DFT results

Crystal & System & Theory & Remark & Electronic energy of the product complex relative to the isolated reactants [kJ/mol] \\
\hline
breaking of the Ge-O bond in a cluster model of SiGe oxide, Ge(OH)$_2$F-OSiH$_3$, on reaction with HCl in the aqueous phase & associative mechanism, 3 additional explicit waters, preformed etchant complex at 1 mol/L & ωB97M-V/SMD//B3LYP-D4 & this method missed its lab check & -38.6 \\
the aqueous cleavage of the Si-N bond of Si(NH2)2F-NHSiH3 (a cluster model of silicon nitride) by OH⁻ & 1 further explicit water, etchant at 1 mol/L, associative path & ωB97M-V/SMD//B3LYP-D4 & this method missed its lab check; with so few waters the separated reactants lie too high, so the etchant seems too reactive & -94.4 \\
aqueous cleavage of the B-O bond of B(OH)2-OSi(OH)3 (a cluster model of borosilicate glass) by water (helped by NH4⁺) & explicit solvation by 3 further H2O, 1 mol dm⁻³ etchant, by an associative mechanism & ωB97M-V/SMD//B3LYP-D4 & this method missed its lab check & -56.5 \\
water attack on cluster-modeled SiGe (SiH(GeH$_3$)$_2$-GeH$_3$) with Si-Ge bond rupture in aqueous solution & associative pathway in pure water, 3 extra explicit H2O & ωB97M-V/SMD//B3LYP-D4 & this method missed its lab check & -63.1 \\
Si-Ge cleavage by aqueous HF/HCl in a Si(GeH$_3$)(OH)$_2$-GeH$_3$ cluster representing SiGe & associative mechanism, 3 additional explicit waters, preformed etchant complex at 1 mol/L & ωB97M-V/SMD//B3LYP-D4 & this method missed its lab check & -160.1 \\
cleavage of the Si–Ge bond by HF in water for the SiH$_2$(OH)-GeH$_3$ cluster model of SiGe & explicit solvation by 3 further H2O, 1 mol dm⁻³ etchant, by an associative mechanism & ωB97M-V/SMD//B3LYP-D4 & this method missed its lab check & -130.5 \\
aq. H$_2$O$_2$ oxidation of Si(SiH$_3$)$_2$(OH)-GeH$_3$ (Si-Ge bond, SiGe cluster model) & multistep oxidation in 1 M etchant with 3 extra explicit solvent waters & ωB97M-V/SMD//B3LYP-D4 & this method missed its lab check & -488.0 \\
Si–C bond cleavage in the SiC or SiCO cluster model Si(OH)$_3$-C(SiH$_3$)$_3$ by HF$_2$⁻ in aqueous solution & explicit solvation by 3 further H2O, 1 mol dm⁻³ etchant, by an associative mechanism & ωB97M-V/SMD//B3LYP-D4 & this method missed its lab check & -138.8 \\
the aqueous cleavage of the Si-Si bond of SiH2-SiH2 in the ring SiH2(SiH2)5 (a cluster model of amorphous silicon) by water & 3 further explicit waters, in pure water, associative path & ωB97M-V/SMD//B3LYP-D4 & this method missed its lab check & -78.4 \\
aqueous cleavage of the Si-O bond of SiF2-O in the ring SiF2O(SiH2O)4 (a cluster model of SiO2) by H3PO4 & explicit solvation by 3 further H2O, 1 mol dm⁻³ etchant, by an associative mechanism & ωB97M-V/SMD//B3LYP-D4 & this method missed its lab check & -30.8 \\
aqueous cleavage of the Si-H bond of Si(AsH2)(SiH3)(OH)-H (a cluster model of silicon with arsenic) by F⁻ & explicit solvation by 3 further H2O, 1 mol dm⁻³ etchant, by an associative mechanism & ωB97M-V/SMD//B3LYP-D4 & this method missed its lab check & -86.0 \\